Computed values

BaV10O15 (Cmce, #64)
functional: r2SCAN+U
remark: the magnetic order is undecided
largest atomic moment: 1.75 μB
magnetisation: 0.00 T
lead of parallel spins over the best other order: -58 meV per magnetic atom

SrCoRuO5 (P21/c)
functional: r2SCAN+U
largest atomic moment: 1.78 μB
magnetisation: 0.00 T
lead of parallel spins over the best other order: -42 meV per magnetic atom